Within GGA-PBEsol, the Σ9 (221) symmetric tilt grain boundary about the [1-10] axis in CsCl-type NiAl with P in place of Ni (solute concentration per unit boundary area: 1.35 nm⁻²) (remark: not checked against measurements; a lower structure may exist) is found to have a minimum E<sub>seg</sub> with respect to an equivalent bulk NiAl site (negative if bound) of -1.58 eV.